{"formula": "amorphous In-Ga oxide (In:Ga = 1:2)", "case": "O atom (neighbours Ga at 1.80 Å (which has 4 O), Ga at 1.83 Å (4 O), In at 2.22 Å (4 O); 3.0 Å from the defect) at an O vacancy (charge 0; the missing O was bonded to 1 In and 3 Ga; nearest metals In at 1.8 Å, Ga at 1.9 Å, Ga at 2.3 Å, Ga at 2.3 Å and Ga at 3.2 Å)", "xc": "r2SCAN with a full core hole", "remark": "such values missed their lab check; a learned potential made the glass", "O K-edge onset energy relative to that of the same atom in the defect-free cell [eV]": -0.56, "shift in the center of gravity of the O K-edge absorption relative to the same atom without the defect [eV]": 0.24}
{"formula": "amorphous In-Ga-Zn-O (In:Ga:Zn = 3:1:2)", "case": "O atom (of a hydroxyl; neighbours In at 2.25 Å (which has 5 O), In at 2.27 Å (5 O), In at 2.51 Å (7 O); H at 0.979 Å; 0.98 Å from the defect) at interstitial H (charge +1; as a hydroxyl; nearest metals Zn at 2.5 Å, In at 2.5 Å, In at 2.8 Å, In at 2.9 Å and Ga at 2.9 Å)", "xc": "r2SCAN with a full core hole", "remark": "such values missed their lab check; a learned potential made the glass", "O K-edge onset energy relative to that of the same atom in the defect-free cell [eV]": 1.97, "shift in the center of gravity of the O K-edge absorption relative to the same atom without the defect [eV]": 0.66}
{"formula": "low-density amorphous structure of InGaZnO4 at 4.75 grams per cubic centimetre", "case": "hydroxyl's O at interstitial H (charge +1)", "xc": "r2SCAN with a full core hole", "remark": "such values missed their lab check; a learned potential made the glass; some sites aren't minima in HSE06; some sites include a lasting rearrangement of the glass", "ΔE_onset at the O K absorption edge (same atom, with defect minus without), mean over the 3 sites with 2 In + 1 Ga coordination [eV]": 1.80, "O K-edge XANES onset-energy shift relative to the defect-free host at the same atom, averaged over the 3 sites coordinated by 3 In [eV]": 2.21, "ΔE_onset at the O K absorption edge (same atom, with defect minus without), mean over the 3 sites with 1 In + 1 Ga coordination [eV]": 1.88, "shift of the O K-edge absorption onset relative to the same atom without the defect, mean over the 4 sites bonded to 1 In, 1 Ga and 1 Zn [eV]": 2.00, "ΔE_onset at the O K absorption edge (same atom, with defect minus without), mean over the 7 sites with 1 In + 2 Zn coordination [eV]": 1.94}
{"formula": "amorphous In-Zn mixed oxide with a molar In-to-Zn ratio of 1:5", "case": "O atom (of a hydroxyl; neighbours Zn at 1.99 Å (which has 4 O), Zn at 2.04 Å (4 O), Zn at 2.07 Å (5 O); H at 0.999 Å; 1.0 Å from the defect) at interstitial H (charge +1; as a hydroxyl; nearest metals Zn at 2.3 Å, Zn at 2.4 Å, Zn at 2.6 Å, Zn at 2.7 Å and Zn at 2.8 Å)", "xc": "r2SCAN with a full core hole", "remark": "such values missed their lab check; a learned potential made the glass; includes a lasting rearrangement of the glass", "O K-edge onset energy relative to that of the same atom in the defect-free cell [eV]": 1.50, "shift in the center of gravity of the O K-edge absorption relative to the same atom without the defect [eV]": 1.14}
{"formula": "amorphous Ga-Zn oxide (Ga:Zn = 5:1)", "case": "O atom (neighbours Ga at 1.86 Å (which has 4 O), Ga at 1.90 Å (5 O), Ga at 2.13 Å (5 O), Zn at 2.15 Å (3 O); 3.45 Å from the defect) at an O vacancy (charge 0; the missing O was bonded to 2 Ga and 1 Zn; nearest metals Zn at 1.6 Å, Ga at 1.7 Å, Ga at 1.7 Å, Ga at 3.2 Å and Ga at 3.7 Å)", "xc": "LAK with a full core hole on r2SCAN geometries", "remark": "such values missed their lab check; a learned potential made the glass", "O K-edge onset energy relative to that of the same atom in the defect-free cell [eV]": -0.23, "shift in the center of gravity of the O K-edge absorption relative to the same atom without the defect [eV]": 0.05}
{"formula": "amorphous In-Ga-Zn oxide (In:Ga:Zn = 3:2:1)", "case": "O atom (neighbours Ga at 1.93 Å (which has 4 O), Zn at 1.97 Å (4 O), Ga at 2.00 Å (4 O), In at 2.21 Å (5 O); 2.47 Å from the defect) at an O vacancy (charge +2; the missing O was bonded to 2 In, 1 Ga and 1 Zn; nearest metals Ga at 2.0 Å, In at 2.1 Å, Zn at 2.2 Å, In at 2.2 Å and In at 3.4 Å)", "xc": "LAK with a full core hole on r2SCAN geometries", "remark": "such values missed their lab check; a learned potential made the glass", "O K-edge onset energy relative to that of the same atom in the defect-free cell [eV]": 0.25, "shift in the center of gravity of the O K-edge absorption relative to the same atom without the defect [eV]": -0.11}
{"formula": "amorphous In-Zn mixed oxide with a molar In-to-Zn ratio of 2:1", "case": "O atom (of a hydroxyl; neighbours Zn at 1.91 Å (which has 4 O), In at 2.30 Å (6 O); H at 0.976 Å; 0.98 Å from the defect) at interstitial H (charge +1; as a hydroxyl; nearest metals Zn at 2.4 Å, In at 2.6 Å, In at 2.8 Å, In at 2.9 Å and In at 3.0 Å)", "xc": "LAK with a full core hole on r2SCAN geometries", "remark": "such values missed their lab check; a learned potential made the glass; the structure isn't a minimum in HSE06", "O K-edge onset energy relative to that of the same atom in the defect-free cell [eV]": 1.78, "shift in the center of gravity of the O K-edge absorption relative to the same atom without the defect [eV]": 1.43}
{"formula": "amorphous In-Ga-Zn-O (In:Ga:Zn = 5:1:6)", "case": "O atom (neighbours Ga at 1.86 Å (which has 4 O), In at 2.13 Å (4 O), In at 2.19 Å (5 O); 1.49 Å from the defect) at an O vacancy (charge +2; the missing O was bonded to 2 In and 1 Ga; nearest metals Ga at 1.8 Å, In at 2.4 Å, In at 2.6 Å, Zn at 3.2 Å and In at 3.5 Å)", "xc": "LAK with a full core hole on r2SCAN geometries", "remark": "such values missed their lab check; a learned potential made the glass", "O K-edge onset energy relative to that of the same atom in the defect-free cell [eV]": 0.32, "shift in the center of gravity of the O K-edge absorption relative to the same atom without the defect [eV]": -0.32}
{"formula": "amorphous In-Ga-Zn-O (In:Ga:Zn = 1:3:6)", "case": "O atom (neighbours Zn at 1.90 Å (which has 4 O), Zn at 1.92 Å (4 O), Zn at 1.96 Å (4 O), Zn at 2.34 Å (4 O); 2.35 Å from the defect) at an O vacancy (charge 0; the missing O was bonded to 1 Ga and 3 Zn; nearest metals Zn at 1.5 Å, Ga at 1.6 Å, Zn at 2.0 Å, Zn at 2.7 Å and Zn at 3.5 Å)", "xc": "r2SCAN with half a core hole", "remark": "such values missed their lab check; a learned potential made the glass", "O K-edge onset energy relative to that of the same atom in the defect-free cell [eV]": -0.21, "shift in the center of gravity of the O K-edge absorption relative to the same atom without the defect [eV]": -0.31}
{"formula": "amorphous In-Ga oxide (In:Ga = 2:1)", "case": "O atom (neighbours Ga at 1.87 Å (which has 4 O), Ga at 1.88 Å (4 O), In at 2.15 Å (5 O); 1.97 Å from the defect) at an O vacancy (charge 0; the missing O was bonded to 3 In and 1 Ga; nearest metals In at 1.7 Å, In at 2.0 Å, Ga at 2.2 Å, In at 2.7 Å and Ga at 3.3 Å)", "xc": "r2SCAN with half a core hole", "remark": "such values missed their lab check; a learned potential made the glass; includes a lasting rearrangement of the glass", "O K-edge onset energy relative to that of the same atom in the defect-free cell [eV]": 0.36, "shift in the center of gravity of the O K-edge absorption relative to the same atom without the defect [eV]": -0.05}
{"formula": "amorphous In-Ga-Zn oxide (In:Ga:Zn = 2:1:2)", "case": "O atom (neighbours Ga at 1.82 Å (which has 4 O), Zn at 2.01 Å (4 O), In at 2.28 Å (5 O), In at 2.46 Å (6 O); 3.28 Å from the defect) at an O vacancy (charge +2; the missing O was bonded to 3 In; nearest metals In at 2.3 Å, In at 2.4 Å, In at 2.5 Å, Zn at 3.2 Å and In at 3.4 Å)", "xc": "LAK with a full core hole on r2SCAN geometries", "remark": "such values missed their lab check; a learned potential made the glass; includes a lasting rearrangement of the glass", "O K-edge onset energy relative to that of the same atom in the defect-free cell [eV]": -0.10, "shift in the center of gravity of the O K-edge absorption relative to the same atom without the defect [eV]": -0.33}